First-principles data

Q: What does r2SCAN+rVV10 give for Sr4Sb2O (P2_1/m)?
A: The bulk modulus is 30 GPa.

Task: estimate the r2SCAN+U result for CoSnTeO6 (P-31c).
Answer: bulk modulus 141 GPa

Q: What does DFT (r2SCAN) give for Dy5Mg24 (I-43m)?
A: The bulk modulus is 42 GPa.

Task: estimate the DFT (r2SCAN) result for Sr5InAl8 (R-3m).
Answer: bulk modulus 45 GPa

Task: estimate the DFT (r2SCAN) result for the magnesium chromium titanium sulfide Mg2Cr3TiS8 (R-3m).
Answer: bulk modulus 87 GPa

Task: estimate the r2SCAN+rVV10 result for C18H38N4O7 (C2).
Answer: bulk modulus 13 GPa

Q: What does r2SCAN+rVV10 give for KInS2 (C2/c)?
A: The bulk modulus is 29 GPa.

Q: What does r2SCAN+rVV10 give for the cesium mercury selenide Cs2HgSe2 (Pbam)?
A: The bulk modulus is 16 GPa.